Computed values

Ni(PF3)2/δ-Ni2Si(100) (Ni-terminated, axes b < a < c); optB88-vdW//rev-vdW-DF2 (remark: the same calculation in rev-vdW-DF2 missed its lab check; some starts fell apart, so it may be short-lived); energy of formation from Ni(s), HF(g), PH3(g) and H2(g): -5.26 eV
clean, 2×1-reconstructed (001) face of silicon, band of the scissor of SiH2 bonded to two Ge (one mode per cell) at the reacting site after the step SiH2(g) → SiH2* (at the two atoms of one dimer (bare Ge and bare Ge)), cell covering 2.4 square nanometres; r2SCAN+rVV10 (remark: not checked against measurements; this method's intensities are noisy on Si and Ge, and weak ones by twofold or more; the product may have lower forms); absolute IR intensity A per cell (E-field perpendicular to the surface): 56 km/mol
gaseous Si(OMe)3(OiPr), name: isopropoxytrimethoxysilane; binary-encounter-Bethe (BEB) theory on Hartree-Fock orbitals with an ωB97M-V threshold (remark: not checked against measurements); total cross section for ionization by electron impact at 100 eV: 23.6 Å²; total cross section for ionization by electron impact at 200 eV: 19.5 Å²; total cross section for ionization by electron impact at 500 eV: 11.8 Å²; total cross section for ionization by electron impact at 1000 eV: 7.23 Å²
hydrogen-passivated silicon (110) surface outside the reaction site, reaction SiH3* → SiH* + H2(g) (elimination from an adsorbed fragment; the group's H leaves with one of its own H atoms) at two bonded surface atoms (Ge-SiH3 and Ge-H), cell cross-section 1.25 nm² parallel to the surface; r2SCAN+rVV10 (remark: not checked against measurements); reaction energy including product desorption: 2.10 eV; ΔE_rxn (adsorbed products, before desorption): 2.03 eV; energy required to desorb the gaseous product: 0.07 eV
gas-phase dissociative electron attachment e⁻ + Mo(NtBu)Br → Mo(NtBu)⁻ + Br; r2SCAN-D4//ωB97X-D3(BJ) (remark: not checked against measurements); 0 K thermochemical threshold energy: 3.85 eV
bare Cu(111), Cl atom (in Al2Cl5; bonded to Al; one of 2 alike) of reacted Al2Cl6 (split into Al2Cl5 (on Cu) and Cl (on Cu)), coverage 1.14 per nm²; RPBE ΔSCF on r2SCAN+rVV10 geometries (remark: not checked against measurements; other products may be lower); Cl 2p3/2 CLS vs. Al-bonded Cl in gas-phase Al2Cl6 (WF of the adsorbate-free surface added): -2.93 eV
reaction Al(Me-amd)(CH3)2* → Al(Me-amd)(CH3)* + CH3* on Ru(10-11), Me-amd: N,N'-dimethylacetamidinate; RPBE//rev-vdW-DF2 (remark: this method puts whole depositions too far uphill); ΔE_rxn (species adsorbed separately): -0.97 eV
cleavage of hydrogen from surface-bound CH2, with CH and H both staying adsorbed, on RuAl(100) terminated by aluminum; RPBE//rev-vdW-DF2; activation energy (Ea) relative to the adsorbed reactant state: 1.62 eV
gas-phase reaction Ge(NCO)4 → Ge(NCO)3 + NCO; r2SCAN-D4//PBE0-D3(BJ) (remark: not checked against measurements); ΔH_diss(298 K) of the bond: 374.6 kJ/mol
amorphous indium gallium zinc oxide with an atomic ratio of In:Ga:Zn = 1:1:4, O atom (bonded to 3 In and 1 Zn; to 3 In and 2 Zn without the defect; 3.23 Å from the defect) at an O vacancy holding two H (charge +2; as one H on metal and a hydroxyl; the missing O was bonded to 1 In and 3 Zn; nearest metals Zn at 1.9 Å, Zn at 2.0 Å, Zn at 2.4 Å, In at 2.6 Å and Ga at 3.1 Å); HSE06 on r2SCAN geometries (remark: such values missed their lab check; a learned potential made the glass); ¹⁷O quadrupolar coupling constant C_Q: -0.80 MHz
SiO2 on pseudomorphic Si0.5Ge0.5(001) with the in-plane lattice constant of Si, Si dangling bond (backed by two Si and one Ge, a model of the Pb1 centre) near the interface, 1.0 Å into the Si0.5Ge0.5 from interface 1, total charge +1, reaction: Si-H + H on an anion → bare Si + H2; HISS (remark: one path at one site in one model; the same calculation in HSE06 missed its lab check); energy of the transition state measured from the separated neutral dangling bond, H2 gas molecule and hole at the top of the Si0.5Ge0.5 valence band: 0.57 eV
single Ta atom on freestanding monolayer h-BN with one B vacancy; r2SCAN+rVV10 (remark: this method missed its lab check); binding energy at the most stable site, relative to the free atom (positive = bound): 11.85 eV; ETS − E_free atom for penetration through the sheet: -10.63 eV; lowest-energy-site energy with respect to bulk tantalum: -3.55 eV; energy change on moving one Ta atom from the bulk to the transition state for crossing the sheet: -2.33 eV; ΔE at the most stable site, relative to an adatom on the defect-free sheet: -11.05 eV; ETS for penetration vs. adatom on the pristine sheet: -9.83 eV